First-principles data

Q: What does SOGGA give for Ga5N3As2 in R3m?
A: The volume is 15.2 Å³ per atom.

Q: What does r2SCAN meta-GGA give for LuCN2F in Cmcm?
A: The reciprocal of the direction-averaged inverse hole effective mass is 0.929 m_0, the Hill-averaged shear modulus GH is 59.48 GPa, the Young's modulus (Voigt–Reuss–Hill average) is 149.0 GPa, the Poisson's ratio (Hill) is 0.253 and the polycrystalline longitudinal sound velocity is 5.106 km s⁻¹.

Task: estimate the HSE06 hybrid DFT result for CdSnSiO5 in #15 (at 16 GPa).
Answer: volume 11.0 Å³ per atom

Q: What does PET-OMAD-S (machine-learned potential) give for LaAuAl5 in #123 (remark: without LO-TO splitting)?
A: The highest optical phonon frequency at Γ is 304 cm⁻¹.